Task: estimate the r2SCAN+rVV10 with HSE06 band edges result for a film of NaCl (100) (Fm-3m) on ZnAs2 (100) (P21/c).
Answer: valence offset (film less substrate) -3.61 eV and conduction offset (film less substrate) 2.19 eV

Q: What does r2SCAN+rVV10 with HSE06 band edges give for a film of TeO3 (11-20) (R-3c) on Te (10-10) (P3121)?
A: The valence offset (film less substrate) is -3.57 eV and the conduction offset (film less substrate) is -0.839 eV.